cubic Y3Al5O12(110) covered by tetragonal AlInAs2(112) [zincblende (110)] by r²SCAN+rVV10 with HSE06 band edges => valence offset (film less substrate) 3.41 eV, conduction offset (film less substrate) -1.44 eV
orthorhombic W2C(101)/cubic PbS(111) junction by r²SCAN+rVV10 (remark: this method failed a lab check: work of separation) => work of separation 2.20 J/m²
P-6m2 MoC(10-10) on F-43m BP(100) by r²SCAN+rVV10 with HSE06 band edges (remark: this method failed a lab check: a barrier's change between two metals on one substrate) => electron barrier 1.42 eV, hole barrier 0.526 eV
Co(0001) on KCl(001) (rock salt structure) by r²SCAN+rVV10 (remark: this method failed a lab check: a work of adhesion's change between two substrates) => work of separation 0.410 J/m², work of adhesion (at most twice the metal's surface energy) 0.407 J/m², contact angle 147 degrees
LaOBr on GaSe by r²SCAN+rVV10 with HSE06 band edges (remark: this method failed a lab check: barrier for holes) => hole barrier from the lower sheet into the upper 1.59 eV
orthorhombic LaGaO3(100)/tetragonal CuGaSe2(110) junction by r²SCAN+rVV10 => work of separation 1.25 J/m², shortest distance across 1.89 Å, interface dipole -1.40 eV
rhombohedral B(11-20) covered by cubic ZnSe(110), fit 2 by r²SCAN+rVV10 with HSE06 band edges => valence offset (film less substrate) -1.23 eV, conduction offset (film less substrate) -0.936 eV
body-centered tetragonal In(001) on an orthorhombic CaSc2O4(001) substrate, fit 2 by r²SCAN+rVV10 with HSE06 band edges (remark: this method failed a lab check: a barrier's change between two metals on one substrate) => electron barrier 1.66 eV, hole barrier 3.54 eV